With DFT (r2SCAN), we obtain for Sn3Si3Ge2 (space group P1, triclinic) an energy of formation of 0.3 eV per atom.

Calculations on the Ga-I (100) surface (4.5 Å film) with DFT (PBEsol) (remark: doubtful) yield a density of states within about 0.2 eV of the Fermi level of 0.438 states/eV per atom.

Calculations on MgCdI4 (space group P2_1/m, monoclinic) with PET-MAD-S 1.6+D3(BJ) (machine-learned potential) yield a volume of 40 Å³ per atom.

With DFT (PBE), we obtain for the (110) surface of TaNbGa6 (space group Cmme) (9.2 Å film) a mean distance to the nearest neighbour of 2.655 Å, a distance between the film's outermost nuclei of 7.673 Å and a shortest distance between two atoms of 2.583 Å.

With DFT (PBEsol), we obtain for LaPO4 (space group I41/amd) an energy of formation of -3.1 eV per atom. When LaPO4 (monoclinic, P21/c) is measured, the formation enthalpy is -1912.5 kJ/mol (298 K).

With DFT (r2SCAN), we obtain for the (001) surface of alpha-cristobalite SiO2 (space group P41212) (8.8 Å film) an electron affinity of 4.3 eV. When SiO2 (phase not stated) is measured, the electron affinity is 0.9 eV.

With DFT (PBE), we obtain for the ZrSi2-type HfSi2 (001) surface (3.7 Å film) a work function of 4.3 eV. Measurements on HfSi2 (Cmcm) find a work function of 4.51 eV (298 K).

With DFT (PBEsol), we obtain for ZnCd4HgS6 (space group Pm, monoclinic) an energy of formation of -0.6 eV per atom.

Calculations on Ni-site Pt in B2 NiAl (space group Pm-3m, cubic) (1 in 16) with SevenNet-l3i5 (machine-learned potential) yield a substitution energy of -0.4 eV.

With PET-OMAD-S (machine-learned potential), we obtain for the (101) facet of khatyrkite (Al2Cu) (7.6 Å film) a surface energy of 1.2 J/m².

With DFT (PBE), we obtain for Ba substituting for K in KAu5 (space group P6/mmm) (1 in 6) a density of states within about 0.4 eV of the Fermi level of 0.254 states/eV per atom.

With DFT (PBEsol), we obtain for In3GaC6N12 (space group R3, rhombohedral) an energy of formation of 0.0 eV per atom.

Calculations on a sheet of alpha-GeSe (space group Pnma) (4 layers) with rev-vdW-DF2 (remark: doubtful) yield a cleavage energy of 0.4 J/m².

With DFT (PBEsol), we obtain for Ge-site Si in BeGeAs2 (space group R3m, rhombohedral) (1 in 7) a lattice constant a of 3.815 Å, a lattice constant c of 18.59 Å, a mean distance from the doped site to its 4 nearest neighbours of 2.383 Å and a change in volume per atom of -0.636 %.

With DFT (LDA), we obtain for the AgCoO2 (11-20) surface (space group R-3m, rhombohedral) (4.3 Å film) a work function of 5.0 eV.

Calculations on the SrCdZnAs2 (11-20) surface (space group P3m1, trigonal) (4.3 Å film) with DFT (PBEsol) yield a mean distance to the nearest neighbour of 2.626 Å, a distance between the film's outermost nuclei of 2.576 Å and a shortest distance between two atoms of 2.461 Å.